Calculated properties

With one-shot HSE06 on r²SCAN+rVV10 orbitals and geometries, we obtain for a free-standing (110) film of 6 cation layers cut from tetragonal (P42/nmc) ZrO2 (indexed on a 3.6 × 3.6 × 5.2 Å cell, with 1 × (O replaced by NH) on each face per 26 Å² cell) (remark: not checked against measurements; it may have no barrier to the lower form; sensitive to the arrangement of H; only metastable) a ΔIP vs. bare film (bulk VBM reference, mean of both surfaces) of -0.97 eV.
Calculations on zinc-blende aluminium antimonide with HSE06 hybrid DFT yield an isotropic on-site force constant of Al of 8.5 eV/Å².